Calculations on monoclinic Pt<sub>5</sub>PdCu<sub>6</sub> [P2/m, #10] with MACE-MPA-0 (machine-learned potential) (remark: without LO-TO splitting) yield a top zone-centre optical mode of 209 cm⁻¹. With MS1, we obtain for orthorhombic CoIr<sub>2</sub>Cu<sub>3</sub>Al<sub>3</sub> [Fmm2, #42] an average DOS within approximately ±0.4 eV of the Fermi level of 0.405 states/eV per atom. Calculations on orthorhombic NbPdSi [Pnma, #62] with r²SCAN yield a cell volume per atom of 15.1 Å3/atom. With HSE06+D3, we obtain for a nanosheet of rhombohedral BaBi<sub>2</sub>O<sub>4</sub> [R-3m, #166] (2 layers) an ionization potential of 4.99 eV.